CaAu12In6 (space group R-3, #148) was studied in r²SCAN, where its ΔHf equals -0.3 eV atom⁻¹.

Within r²SCAN+rVV10, RbTlCuCl5 (space group C2/c) is found to have a ΔHf of -1.2 eV atom⁻¹.

Within r²SCAN, Ag2Al3 (space group P-1, #2) is found to have a ΔHf of 0.0 eV atom⁻¹.

Within r²SCAN, ZrTa3V8 (space group P3m1, #156) is found to have a ΔHf of -0.1 eV atom⁻¹.

Within r²SCAN, RaSi2P2 (space group P42mc) is found to have a ΔHf of -0.6 eV atom⁻¹.

Within r²SCAN, NaAg2GaF8 (space group C2/m, #12) is found to have a ΔHf of -2.1 eV atom⁻¹.

Within r²SCAN, Zr5PdBi3 (space group P6_3/mcm, #193) is found to have a ΔHf of -0.5 eV atom⁻¹.

Within r²SCAN, Zr6WTe2 (space group P-62m, #189) is found to have a ΔHf of -0.4 eV atom⁻¹.

Within r²SCAN+rVV10, WAs2O8 (space group C2/m, #12) is found to have a ΔHf of -1.6 eV atom⁻¹.

ZrTaFeRu (space group P4mm, #99) was studied in r²SCAN, where its ΔHf equals -0.3 eV atom⁻¹.

Within r²SCAN, CuInHfTe2S (space group Cmcm) is found to have a ΔHf of -0.7 eV atom⁻¹.

Within r²SCAN, W2Mo8Cr (space group C2/m, #12) is found to have a ΔHf of 0.1 eV atom⁻¹.